First-principles data

According to DFT-HSE06, HgPbS2 (No. 8) has a computed smallest direct gap of 1.861 eV.

At the DFT-r2SCAN level, LaFeF6 (No. 225) (remark: doubtful) shows a directional harmonic mean hole mass ⟨1/mh*⟩⁻¹ of 1.323 m_e.

At the DFT-r2SCAN level, Nb2CuGe (P4/mmm) shows an average volume per atom of 15.6 A^3/atom.

According to r²SCAN+rVV10, Ba2SrMn2O8 (R-3m) (+1.5% biaxial strain in the (0001) plane, other dimensions held) has a largest atomic spin magnetic moment of 1.541 μB, a strain energy Es of 3.692 meV atom⁻¹ and an average in-plane stress (tensile positive) of 2.560 GPa.

According to r²SCAN+SOC, Ti5Te (No. 12) (remark: doubtful: it includes the strain energy of another functional's geometry) has an E_f of -0.24 eV atom⁻¹.

At the r²SCANh+SOC level, AlInGaBSb2As2 (No. 6) shows an average volume per atom of 24.2 A^3/atom.

At the HSEsol+SOC level, BeGePAs (No. 9) shows a conduction-band effective mass of 0.32 m_e.

At the optB88-vdW level, Sr4AsP11 (No. 1) (remark: doubtful) shows a directional harmonic mean hole mass ⟨1/mh*⟩⁻¹ of 0.921 m_e.